## bare cubic TaN(100), distorted, reaction Ru(EtCp)(dmpd) → Ru(EtCp)* + dmpd* (Ru(EtCp)(dmpd) = (2,4-dimethylpentadienyl)(ethylcyclopentadienyl)ruthenium), 1.54 nm² cell
r2SCAN+rVV10 results
remark: a structure isn't fully relaxed; an unconfirmed saddle; the ideal slab's distortion is peculiar to this cell
TS imaginary frequency (lower bound): 96 cm⁻¹